Calculated properties

Calculations on Au2CuSn3 [P63/mmc] with PBEsol yield a volume of 21.0 Å³/atom. Calculations on Ba2Sc4HfZrO12 [Pm] (under 8 GPa) with PBEsol yield a volume of 12.0 Å³/atom. Calculations on Li2BC2 [I4/mmm] with PBE yield a volume of 9.8 Å³/atom. With PET-MAD-S 1.6 (machine-learned potential), we obtain for Ba2PbZr3O9 [P4/mmm] a volume of 14.7 Å³/atom. With SevenNet-0 (machine-learned potential), we obtain for Sr6CN2S [P4/mmm] a volume of 25.7 Å³/atom. With PBE+D3, we obtain for Cd3Hg3SSe5 [P3m1] a volume of 28.4 Å³/atom. With MACE-MPA-0 (machine-learned potential), we obtain for Ba2ScTaO6 [Pmm2] (-3% uniaxial strain along [100]) a volume of 14.4 Å³/atom. With PBEsol, we obtain for TiNbC2 [R-3m] a volume of 10.5 Å³/atom. Calculations on PbSi3C3Sn [Pmm2] with PBE yield a volume of 15.3 Å³/atom. With PBEsol, we obtain for CdZnW2O8 [P2] ((001)-plane biaxial strain: -3%) a volume of 11.4 Å³/atom. With PET-OMat-S (machine-learned potential), we obtain for AlGa2P3O12 [C2] (+2% axial strain in the [010] direction) a volume of 13.8 Å³/atom. Calculations on ordered Ta0.4Nb0.6As [C2/m] (under 12 GPa) with PBEsol (remark: doubtful: the cells may differ in a second way, such as a distortion that only some of them made, so their differences needn't come from the stated change) yield a volume of 16.2 Å³/atom. Calculations on Ti5Se4 [I4/m] (-0.75% biaxial strain in the (001) plane) with r2SCAN yield a volume of 18.0 Å³/atom. Calculations on PbAl2TiO6 [I-42m] with PBEsol yield a volume of 10.0 Å³/atom. With PBE, we obtain for NaLiSn4O6 [P-3m1] a volume of 16.0 Å³/atom. With WC, we obtain for PbSnSeTe [P4/mmm] ((001)-plane biaxial strain: +3.6%) a volume of 32.6 Å³/atom.